Task: estimate the optB88-vdW//rev-vdW-DF2 result for the reaction Ru(acac)2(CO)2* → Ru(acac)2(CO)* + CO* on Ru(0001) precovered with 12.6 Si per nm² (1.59 nm² cell, acac: acetylacetonate) (remark: the same calculation in rev-vdW-DF2 missed its lab check on clean surfaces' barriers; the layer has a lower arrangement that the search missed; the search may have missed a lower arrangement of the layer; DFT didn't follow the whole path).
Answer: energy of the transition state relative to the gas-phase reactant -0.18 eV

Task: estimate the optB88-vdW//rev-vdW-DF2 result for the surface reaction MoO2Br2_ads → MoO2Br_ads + Br_ads on Mo(110) with 3.6 × 10¹⁴ cm⁻² of preadsorbed Br (1.12 nm² surface supercell) (remark: the same calculation in rev-vdW-DF2 missed its lab check on clean surfaces' barriers; the saddle has no imaginary mode on a rigid slab; the layer rearranges into a higher form than its reference, and a lower one may exist).
Answer: energy of the transition state relative to the gas-phase reactant -4.50 eV and energy of the transition state less that on the clean surface, both relative to the gas 0.62 eV

Q: What does optB88-vdW//rev-vdW-DF2 give for dissociation of adsorbed O2 into 2 adsorbed O atoms on Rh(111) at an O precoverage of 6.0 nm⁻² (1.01 nm² surface supercell) (remark: the same calculation in rev-vdW-DF2 missed its lab check on clean surfaces' barriers; any barrier to entering the layer is left out)?
A: The energy of the transition state relative to the gas-phase reactant is -0.96 eV.

Q: What does r2SCAN+rVV10//rev-vdW-DF2 give for the dissociation of BH2OC(CF3)(CHC(CF3)(O))* into hfac* and BH2* on the Ir(211) surface (hfac: hexafluoroacetylacetonate) (remark: the same calculation in rev-vdW-DF2 missed its lab check; a lower path, on which other bonds change too, may exist; the barrier may be far too high, as the path may not begin at the reactant's lowest pose; further bonds break past the saddle)?
A: The energy of the transition state relative to the gas-phase reactant is -2.56 eV.